First-principles data

The reaction [C5H6O2]H* + Hf(NMe2)4 → [C5H6O2]Hf(NMe2)3* + HNMe2 (Hf(NMe2)4 = tetrakis(dimethylamido)hafnium) at a full inhibitor layer of acetylacetone (enol) (bound by Hacac → C5H7O2* + ½ H2; 2.5 per nm²), less one molecule per cell, on clean ruthenium (0001) surface (simulation cell cross-section 1.57 nm²) was studied in optB88-vdW//r²SCAN+rVV10 (remark: not checked against measurements; a higher saddle may lie on the way; an unconfirmed saddle), where its transition-state energy (relative to the separated reactants) equals -0.90 eV and its activation barrier (from the adsorbed state) equals 0.20 eV.
Within HSE06-D3(BJ)//r²SCAN+rVV10, the reaction N-H* + HfCp(NMe2)3 → N-Hf(C5H5)(NMe2)2* + HNMe2 (HfCp(NMe2)3 = (cyclopentadienyl)tris(dimethylamido)hafnium) at a full inhibitor layer of 2,2,6,6-tetramethyl-3,5-heptanedione (enol) (bound by Hthd + NH2* → C11H19O2* + NH3; 1.7 per nm²), less one molecule per cell, on a-Si3N4 surface bearing 4.3 NH2 groups and 4.3 NH groups per nm² (simulation cell cross-section 1.16 nm²) (remark: not checked against measurements; its edge-sharing tetrahedra may be unusually reactive; one patch of a glass that a learned potential made; the reference layer relaxed to a lower form; the slab has a lower form) is found to have a transition-state energy (relative to the separated reactants) of 0.00 eV, an activation barrier (from the adsorbed state) of 0.98 eV, a shift of the transition-state energy by the inhibitor (inhibited less uninhibited surface, each at its best site) of 0.59 eV, a reaction energy (from the separated reactants to the adsorbed products) of -0.40 eV and a reaction energy (from the separated reactants to the separated products) of -0.73 eV.
The reaction [CH3O]* + Ru(PhEt)(Et-chd) → [CH3O]Ru(PhEt)* + Et-chd (Ru(PhEt)(Et-chd) = (1-ethyl-1,4-cyclohexadiene)(ethylbenzene)ruthenium) at a full inhibitor layer of trimethoxy(propyl)silane (bound by Si(nPr)(OMe)3 → SiC5H13O2* + CH3O*; 1.7 per nm²), less one molecule per cell, on clean TiN(100) (simulation cell cross-section 1.78 nm²) was studied in rev-vdW-DF2//r²SCAN+rVV10 (remark: not checked against measurements; a spectator ligand has slipped on or left its metal; from a constrained structure, not a true saddle), where its transition-state energy (relative to the separated reactants) equals 2.03 eV and its activation barrier (from the adsorbed state) equals 2.97 eV.
The reaction Si-Si + HF → Si-F + H-Si of one molecule with one Si-Si bond in non-crystalline SiOₓ of composition x = 1.5 (Si44O66 cell) (single reaction site chosen for low E_TS, 2.42 Å bond, first shell of attacked Si: 2 O and 2 Si, of leaving Si: 2 O and 2 Si, θ at the leaving atom = 101°, 105° and 125° relative to the bond) was studied in PBE0-D3(BJ) on r²SCAN+rVV10 geometries (remark: barely checked against measurements; the glass is a bond-switching model; other bonds change too; probably about 0.2 eV too low, to judge by coupled cluster on molecules), where its transition-state energy (relative to the free gas and the empty glass) equals 0.89 eV and its activation barrier (from the molecule's lowest state beside the bond) equals 1.23 eV.